Computed values

Hg4Ti2N (0001) surface (space group No. 164) by r2SCAN meta-GGA → work function 4.44 eV
LiTiBi (space group P4/nmm), (001) surface by r2SCAN+rVV10 → work function 3.58 eV
TlOsSc2 (110) surface (space group No. 225) by r2SCAN+rVV10 → work function 4.05 eV
BaGeH (130) surface (space group No. 63) by r2SCAN+rVV10 → work function 3.31 eV
TiSiSe (001) surface (space group No. 129) by r2SCAN+rVV10 → work function 5.13 eV
Au4Mg (301) surface (space group No. 87) by r2SCAN meta-GGA → work function 4.53 eV
CsCl-type BePd (001) surface by DFT (PBE) → work function 4.33 eV
rock-salt BiLa (100) surface by r2SCAN+rVV10 → work function 3.83 eV
CdIr2Y2 (101) surface (space group No. 71) by r2SCAN meta-GGA → work function 3.27 eV
LiMgTa4O12 (space group Cmmm), (010) surface by r2SCAN meta-GGA → work function 8.14 eV
Sn2Nb (011) surface (space group No. 70) by r2SCAN+rVV10 → work function 4.24 eV
Mg2BaSi2 (112) surface (space group No. 139) by DFT (PBE) → work function 3.60 eV